## ScNbZr2F6 (space group Amm2), at 3 GPa
rVV10 results
volume per atom: 13.9 Å^3/atom